Ti-site Au in amorphous TiB2, mean over sites / PBEsol on r2SCAN geometries (remark: not checked against measurements; a learned potential made the glass; other atoms move most in some hops; some hops don't start from their lowest state; some hops differ from the host atom's; some hops end in hardly any well; sites were chosen for an easy hop of the host's atom) / activation energy of the vacancy hop relative to that of Ti itself (difference in barriers minus vacancy binding) -1.09 eV
Ti-site Li in amorphous Ru50Ti50, mean over sites / RPBE on r2SCAN geometries (remark: the same calculation in r2SCAN missed its lab check; a learned potential made the glass; only 1 site gave a value; sites were chosen for an easy hop of the host's atom) / activation energy of the vacancy hop relative to that of Ti itself (difference in barriers minus vacancy binding) -0.30 eV